{"formula": "amorphous multicomponent oxide with In, Ga and Zn cations in a mole ratio of 3:1:2", "case": "O atom (bonded to 1 In, 1 Ga and 2 Zn at 1.90 to 2.23 Å), quenched, defect-free, sample ID 7", "xc": "LAK on r2SCAN geometries", "remark": "such values missed their lab check; a learned potential made the glass", "¹⁷O quadrupole coupling constant (C_Q) [MHz]": 1.72}